Q: What does PBE+D3(BJ) give for a sheet of rhombohedral Bi2Se3 (space group R-3m) (2 layers)?
A: The average nearest-neighbor distance is 2.900 Å, the out-of-plane distance between the outermost atoms is 16.55 Å and the mean spacing of neighbouring layers is 9.528 Å.

Task: estimate the PBE0@PBE result for a (11-20)-oriented surface of trigonal ordered Mg0.5Cd0.5S (space group P3m1) (slab thickness = 8.2 Å).
Answer: calculated minimum direct band gap 4.216 eV